First-principles data

Al₂Pt₇Ca₃ (space group C2/m, No. 12), neutral antisite Al on the Ca sublattice (AlCa) (20-fold site), 36-atom supercell, referenced to the pure elements by MACE-MPA-0 (machine-learned potential) => E_form 2.2 eV
BaSrCd4 (space group F-43m) by rMS-RPBEl => density of states within about 0.4 eV of the Fermi energy 0.672 states/eV per atom